Formula	Symmetry	Case	Theory	Remark	Result
AcGe2(21-30) surface	P6/mmm, no. 191	-	r²SCAN+rVV10	perhaps lowered by a distortion	E_surf 0.76 J/m2
In4CdP4S	R3m, no. 160	Zn atom occupying an In lattice site (Zn_In)	a hydrogen-like model (on r²SCAN+rVV10's band mass)	a hydrogen-like estimate	ionization energy of the deepest defect level, measured from the nearer band edge 0.05 eV; dopant acceptor ionization energy E_A − E_V 0.05 eV
Ca2HfTiO6	R3	neutral O vacancy	r²SCAN+U	-	M_tot(with vacancy) − M_tot(pristine) 0.00 Bohr magnetons
Sc5Ti2B8C2H2	R3m, no. 160	-	r2SCAN	-	formation energy per atom -0.88 eV atom⁻¹